Computed values

Q: What does r2SCAN give for the (01-15) face of BeGaPSe (R3m) (remark: may be polar)?
A: The surface energy σ is 1.01 J m-2.

Task: estimate the r²SCAN+rVV10 result for the (11-20) surface of GeTe2 (P-3m1).
Answer: surface energy σ 0.35 J m-2

Q: What does r2SCAN give for the (10-13) face of AlB2-type MgB<sub>2</sub> (P6/mmm)?
A: The surface energy σ is 2.00 J m-2.

Task: estimate the r2SCAN result for the (01-12) surface of CaNi3 (R-3m).
Answer: surface energy σ 1.51 J m-2

Q: What does r2SCAN give for the (103) face of Sr<sub>2</sub>NiNbO<sub>6</sub> (I4/m)?
A: The surface energy σ is 1.15 J m-2.

Q: What does r2SCAN give for the (110) face of Heusler MgNi<sub>2</sub>In (NM calculation)?
A: The surface energy σ is 1.25 J m-2.

Task: estimate the r2SCAN result for the (110) surface of HfTiRu2 (P4/mmm).
Answer: surface energy σ 2.60 J m-2

Q: What does r²SCAN+rVV10 give for the (021) face of Rb<sub>3</sub>DyO<sub>3</sub> (C2/m)?
A: The surface energy σ is 0.41 J m-2.

Q: What does r2SCAN give for the (11-1) face of Na<sub>6</sub>Be<sub>8</sub>O<sub>11</sub> (P-1)?
A: The surface energy σ is 0.74 J m-2.

Q: What does r2SCAN give for the (110) face of HfVGe (I4/mmm)?
A: The surface energy σ is 2.09 J m-2.

Q: What does r2SCAN give for the (110) face of Ti<sub>4</sub>Os<sub>3</sub>Be (P4/mmm)?
A: The surface energy σ is 2.94 J m-2.

Task: estimate the r²SCAN+rVV10 result for the (101) face of CaPtSb (Pnma).
Answer: surface energy σ 0.95 J m-2

Q: What does r2SCAN give for the (20-21) surface of hexagonal Sc3In (P63/mmc)?
A: The surface energy σ is 1.24 J m-2.

Q: What does r2SCAN give for the (111) face of Na<sub>13</sub>Pb<sub>2</sub> (P-1) (remark: perhaps lowered by a distortion)?
A: The surface energy σ is 0.30 J m-2.

Q: What does r2SCAN give for the (011) face of Ag<sub>2</sub>CdSiSe<sub>3</sub>S (P1)?
A: The surface energy σ is 0.32 J m-2.

Task: estimate the r2SCAN result for the (131) face of Zr<sub>2</sub>CuGeSi<sub>3</sub> (Cmcm).
Answer: surface energy σ 1.69 J m-2